Simulation summary

When TlIn4Cl2Br3 (C2/m) is calculated with PET-MAD-S 1.6 (machine-learned potential) (remark: doubtful: the cell and its end members may not have kept one structure), the energy of mixing ΔE_mix (reference states: Tl5Cl2Br3 and In5Cl2Br3, both in space group C2/m) is -0.809 meV per atom.